DFT results

- MnTa5 in P4/mmm, no. 123: DFT (r2SCAN) net spin moment 0.00 μB per atom
- GaRhCoV in F-43m, no. 216: DFT (r2SCAN) net spin moment 0.50 μB per atom
- NpCrSr2O6 in I4/m, no. 87: r²SCAN+U net spin moment 0.00 μB per atom
- Fe7Si2O12 in C2/c, no. 15: r²SCAN+U net spin moment 0.95 μB per atom
- MoBaO3 in C2221, no. 20: r²SCAN+U net spin moment 0.00 μB per atom
- Ag6PdF12 in R-3: DFT (r2SCAN) net spin moment 0.11 μB per atom
- PuU2K2Se6 in C2/m, no. 12: r²SCAN+rVV10 net spin moment 0.00 μB per atom
- CuCr3Ta2 in P63/mmc, no. 194: DFT (r2SCAN) net spin moment 0.04 μB per atom
- UAg2Na2Se4 in C2/m, no. 12: DFT (r2SCAN) net spin moment 0.22 μB per atom
- La5In3Br in P63/mcm: DFT (r2SCAN) net spin moment 0.00 μB per atom
- WFe2Ni9 in P4/mmm: DFT (r2SCAN) net spin moment 0.00 μB per atom
- K3LiV2Cl9 in C2/m: r²SCAN+U net spin moment 0.00 μB per atom